Simulation summary

MoTiV2(1 1 0) surface [Fm-3m, no. 225], film thickness 4.3 Å; DFT-PBEsol; density of states within about 0.2 eV of the Fermi energy 1.628 states/eV per atom
CuPd2Ta(1 1 0) surface [P4/mmm, no. 123], film thickness 6.0 Å; rMS-RPBEl (remark: doubtful); density of states within about 0.2 eV of the Fermi energy 0.512 states/eV per atom
Mo3Nb2Ta(1 0 1) surface [P4/mmm, no. 123], film thickness 12.1 Å; v2-sregTM; density of states within about 0.2 eV of the Fermi energy 0.887 states/eV per atom
As2Co2La [I4/mmm, no. 139]; WC; density of states within about 0.2 eV of the Fermi energy 0.546 states/eV per atom; electron spin polarization in an energy window around E_F -2.81 %; maximum atom-resolved spin moment 0.790 μ_B